{"compound": "CuTaWO₇", "space_group": "P2₁/c", "method": "r2SCAN+rVV10", "energy of formation [eV/atom]": -2.1}
{"compound": "BaInNb₂N₅", "space_group": "Pna2₁", "method": "r2SCAN+rVV10", "volume [Å³/atom]": 17}
{"compound": "Sn₂GeAs₄", "space_group": "R3̄", "method": "r2SCAN+rVV10", "net moment [μB/atom]": 0.0}
{"compound": "ZnGa₂SiAs₄", "space_group": "I4̄", "method": "DFT (r2SCAN)", "density [g/cm³]": 5.00, "energy above competing phases [meV/atom]": 10, "cohesive energy [eV/atom]": 3.27}